compound  space group  system  functional  remark  result  measured
ZrO2  P42/nmc  neutral Li interstitial, 24-atom cell  LDA  doubtful: the moment doesn't fit the electron count, so bands are partly filled on this k-mesh  calculated widest gap near the Fermi level 4.105 eV; calculated gap between filled and empty levels 0.000 eV  undoped ZrO2 (tetragonal, P42/nmc): band gap = 5.8 eV
bulk Janus 3R-MoSSe  -  2D slab, 1 layer thick  r2SCAN+rVV10  doubtful  electron affinity 4.43 eV  -
SiC (11-20)  R-3m  13.9-Å-thick slab  HSE  doubtful: the step to a band edge, which was taken from another method's bands, may not hold here  electron affinity 4.91 eV  SiC (4H, P63mc): electron affinity = 3.2 eV
BeGeAsP  I212121  -  PET-MAD-S 1.6 (machine-learned potential)  -  volume 18.7 Å³ per atom  -
Ni2B  I4/mcm  Va_Ni[0], 24-atom supercell  GGA-PBE  -  density of states within about 0.4 eV of the Fermi level 0.639 states/eV per atom  -
anti-CdCl2-type Cs2O  -  F_O, 14.3% F-doped, under +2% (0001) epitaxial strain  GGA-PBEsol  doubtful: the moment doesn't fit the electron count, so bands are partly filled on this k-mesh  net spin moment of the cell 0.750 μB; largest spin moment on one atom 0.004 μB  -
ZnHgSSe (11-20)  P3m1  6.1-Å-thick slab  HSE06@PBE  -  calculated band gap 2.55 eV  -
wurtzite BP  P63mc  (11-20) surface, 11.2 Å film  PBE+D4  -  calculated band gap 0.95 eV  bulk BP (zinc blende, F-43m): band gap = 2.0 eV
NiCoSi4 (10-10)  R-3m  6.5-Å-thick slab  r²SCAN  -  work function 4.93 eV  -
VMo2WS8  Cm  -  GFN1-xTB (tight binding)  -  density of states within about 0.4 eV of the Fermi level 0.447 states/eV per atom  -
AlMn2InGe2  P4mm  Si_Ge (next to 1 Al, 4 In and 4 Mn), 25% Si substitution  GGA-PBE  -  density of states within about 0.4 eV of the Fermi level 0.526 states/eV per atom; spin polarisation near the Fermi level -8.55 %; net spin moment of the cell 8.081 μB; largest spin moment on one atom 2.079 μB  -
Ni2SiGe  Pmc21  (010) surface, 11.3 Å film  r2SCAN+rVV10  -  work function 4.43 eV  -